Calculated properties

When Mg3Au2Zn in Cmmm (-3% uniaxial strain along [010]) is calculated with DFT (PBEsol), the energy relative to the unstrained cell is 4.305 meV/atom and the uniaxial stress, positive in tension is -2.673 GPa.